DFT results

formula, symmetry, system, method, formation enthalpy [eV]
SnC, P6₃mc, "neutral C vacancy defect (VC) (site 2 of 2), 32-atom simulation cell, C-rich chemical potentials", DFT-r2SCAN, 0.79